{"formula": "LiRhS2", "sg": "R-3m", "xc": "r2SCAN meta-GGA", "energy of formation [eV/atom]": -0.94}
{"formula": "Y4As3Sb", "sg": "Cmmm", "xc": "r2SCAN meta-GGA", "energy of formation [eV/atom]": -1.71}
{"formula": "KCuO", "sg": "Cmcm", "xc": "SevenNet-l3i5 (machine-learned potential)", "energy of formation [eV/atom]": -1.00}
{"formula": "Na4OCl2", "sg": "I4/mmm", "xc": "SevenNet-l3i5 (machine-learned potential)", "energy of formation [eV/atom]": -1.58}
{"formula": "Sc3Co6ZnIn2", "sg": "C2/m", "xc": "HSE06 hybrid DFT", "energy of formation [eV/atom]": 0.04}
{"formula": "TaAu2", "sg": "P63/mmc", "xc": "PET-OMat-S (machine-learned potential)", "energy of formation [eV/atom]": 0.09}
{"formula": "LuInGa", "sg": "P-6m2", "xc": "GGA-PBEsol", "energy of formation [eV/atom]": -0.43}
{"formula": "LaInGaSn", "sg": "Pmmm", "xc": "HSE06 hybrid DFT", "remark": "doubtful: it includes the strain energy of another functional's geometry", "energy of formation [eV/atom]": -0.58}
{"formula": "Zr6PtAg", "sg": "Pm-3", "xc": "HSE06 hybrid DFT", "energy of formation [eV/atom]": -0.30}
{"formula": "LaPdAsF", "sg": "P4/nmm", "xc": "HSE06 hybrid DFT", "energy of formation [eV/atom]": -2.17}
{"formula": "CuAgBi2O4", "sg": "C2/m", "xc": "GGA-PBEsol", "energy of formation [eV/atom]": -0.81}
{"formula": "Ni5ZnSe", "sg": "P4/mmm", "xc": "r2SCAN+rVV10", "energy of formation [eV/atom]": -0.12}